Computed values

We ran optB88-vdW on CaMgCd₂Cl₈ (P2/m) (shear strain of +2.25% between the [010] and [100] directions) and found that its computed minimum direct band gap is 3.736 eV.